compound & space group & method & cell volume per atom [Å³ per atom] \\
\hline
Al1 Cu2 In1 Pd2 Ti2 & P$\bar{4}$m2, #115 & BEEF-vdW & 16 \\